r2SCAN+U predicts that the copper magnesium palladium fluoride CuMgPdF6 in P42nm, No. 102 has a maximum integrated spin magnetization within an atomic sphere of 1.40 μB, an average spin splitting in the highest 1 eV of occupied states of 0.073 eV, a mean spin-splitting energy over the first 1 eV of the unoccupied bands of 0.063 eV and an altermagnetic stabilisation energy, min E_other − min EAM of 0.1 meV per magnetic atom.

r2SCAN+rVV10 predicts that the niobium sulfide NbS2 in Cmcm, No. 63 has a maximum integrated spin magnetization within an atomic sphere of 0.43 μB.

r2SCAN+U predicts that the barium calcium copper fluoride BaCaCuF6 in Imma, No. 74 has a maximum integrated spin magnetization within an atomic sphere of 0.81 μB, an average spin splitting in the highest 1 eV of occupied states of 0.016 eV, a mean spin-splitting energy over the first 1 eV of the unoccupied bands of 0.012 eV and an altermagnetic stabilisation energy, min E_other − min EAM of 0.1 meV per magnetic atom.

r2SCAN+U gives the cobalt aluminum fluoride CoAlF5 in C2/m, No. 12 a maximum integrated spin magnetization within an atomic sphere of 2.61 μB.

r2SCAN predicts that the manganese iron gallium nitride MnFe2GaN in C2/m, No. 12 has a maximum integrated spin magnetization within an atomic sphere of 2.78 μB.

r2SCAN+U gives the strontium titanium molybdenum oxide Sr2TiMoO6 in P21/c, No. 14 a maximum integrated spin magnetization within an atomic sphere of 1.05 μB and an altermagnetic stabilisation energy, min E_other − min EAM of -45 meV per magnetic atom.

r2SCAN+U+rVV10 predicts that the rubidium copper tin chloride RbCu2SnCl8 in P-1, No. 2 has a maximum integrated spin magnetization within an atomic sphere of 0.32 μB.

r2SCAN+U gives the barium cobalt niobium oxide Ba4Co3NbO12 in P1, No. 1 a maximum integrated spin magnetization within an atomic sphere of 0.98 μB.